Calculated properties

Pb$_3$TeO$_4$I$_2$ (010) surface (Amm2), t$_{film}$ = 11.4 Å by HISS+SOC → conduction band minimum below the vacuum level 4.40 eV
Mg$_8$YAg$_4$ (C2/m), Li$_\text{Mg}$ (12-fold site), site fraction 1/16 by DFT-r2SCAN → lattice parameter a 11.19 Å, b-axis length 9.721 Å, cell parameter along the c axis 5.625 Å, mean distance between the dopant and its 12 nearest neighbours 3.032 Å, relative change in volume per atom -0.775 %
Hf$_2$FePtSb$_2$ (I-42d) by DFT-HSE06 → atomic volume 19.7 Å3/atom
La3Y2Sn3 (P63/mcm), neutral Y interstitial, 32-atom cell by rMS-RPBEl → N(E) within ~0.4 eV of E$_F$ 0.916 states/eV per atom